First-principles data

We ran DFT (LDA) on rhombohedral Mn2NiCu [R3m, rhombohedral] and found that its electronic DOS in a window of about ±0.2 eV centered on the Fermi energy is 1.224 states/eV per atom and its mean carrier speed at the Fermi energy is 2.461 10⁵ m/s. We ran DFT-PBE on cubic tungsten trioxide ((110) in-plane biaxial strain of -3%) and found that its calculated band gap E_g is 0.53 eV. In experiments on unstrained WO3 (γ, monoclinic I), the band gap is 2.6 eV (298 K). When a sheet of HfMoZr2Te8 is calculated with DFT-PBEsol (remark: doubtful), the electronic DOS in a window of about ±0.2 eV centered on the Fermi energy is 0.537 states/eV per atom. When Ti4InAlC2 [P-6m2] (-1.5% biaxial strain in the (0001) plane) is calculated with DFT-PBEsol, the out-of-plane strain normal to (0001) is 0.704 %. We ran DFT-PBEsol on CaSc2Sn2 [P4mm] (at 4 GPa) and found that its cell length a is 4.748 Å, its lattice parameter c is 6.750 Å, its ρ_calc is 4.010 g/cc, its mean nearest-neighbor separation is 2.810 Å, its minimum distance from Sn to its nearest neighbors is 2.738 Å and its d_max from Sn to its first coordination shell is 2.940 Å. When monoclinic PtNiGeSi [Pm, monoclinic] (+2.4% biaxial strain in (001), no Poisson relaxation) is calculated with SCAN, the electronic DOS in a window of about ±0.2 eV centered on the Fermi energy is 0.347 states/eV per atom. We ran DFT-PBEsol on orthorhombic TiMo6 [Fmmm, orthorhombic] and found that its average volume per atom is 15.4 Å^3/atom. We ran DFT-PBEsol on monoclinic Si5GeP8 [Pm, monoclinic] and found that its formation energy per atom is 0.03 eV atom⁻¹. We ran PBE+U on monoclinic Eu3Ga2P4 [C2/c, monoclinic] and found that its formation energy per atom is -0.89 eV atom⁻¹. When C3Ge3Si4 [Imm2] is calculated with DFT-PBE, the formation energy per atom is 0.64 eV atom⁻¹. We ran MACE-MPA-0 (machine-learned potential) on monoclinic EuCaMn4P4 [P2/m, monoclinic] ((001) in-plane biaxial strain of -0.8%) and found that its strain energy per atom is 1.055 meV per atom and its mean in-plane stress σ_∥ (positive = tensile) is -1.250 GPa. We ran DFT-PBEsol on tetragonal YSc2InN4 [I4/mmm, tetragonal] and found that its electron effective mass is 0.30 m_0. When monoclinic Ti3PtGe4 [Pm, monoclinic] is calculated with PET-OMAD-S (machine-learned potential), the B_0 is 126 GPa. We ran PET-OMat-S (machine-learned potential) on monoclinic Pt3Hg3Mg2 [Pm, monoclinic] and found that its arithmetic mean of the Voigt and Reuss shear moduli is 16.38 GPa and its E_Hill is 43.80 GPa. When cubic IrCu [Pm-3m, cubic] is calculated with WC (remark: doubtful: it includes the strain energy of another functional's geometry), the energy relative to the CuPt-type phase is 200.4 meV per atom. When Sr6VMn3O14 [Amm2] is calculated with PBE+U, the maximum site-projected spin moment is 3.470 μB.